Computed values

Compound & Case & Theory & Weight of In-centered 5s orbitals in the fragmented anion's excess-electron orbital [%] & Weight of Br-centered 4p orbitals in the fragmented anion's excess-electron orbital [%] & Weight of In-centered 5p orbitals in the fragmented anion's excess-electron orbital [%] & Contribution from outside the free atoms' occupied shells to the added electron's orbital in the fragmented anion [%] & Root-mean-square (RMS) radius of the attached electron's orbital in the fragmented anion [angstrom] \\
\hline
gaseous InBr3(C2H4) & name: tribromo(ethylene)indium & ωB97M-V//ωB97X-D3(BJ) & 38 & 37 & 19 & 6 & 2.3 \\